Compound & Method & Remark & Static dielectric constant \\
\hline
Hf$_{0.66}$Y$_{0.29}$Al$_{0.05}$O$_{1.83}$ glass & r2SCAN & a learned potential made the glass & 18.553 \\
amorphous Hf72Ti28 oxide & r2SCAN & a learned potential made the glass & 21.181 \\
Si$_{0.73}$Mg$_{0.21}$Al$_{0.06}$O$_{1.76}$ glass & r2SCAN & a learned potential made the glass & 5.321 \\
Te$_{0.42}$Ge$_{0.29}$In$_{0.19}$As$_{0.1}$ glass & r2SCAN & a learned potential made the glass & 31.510 \\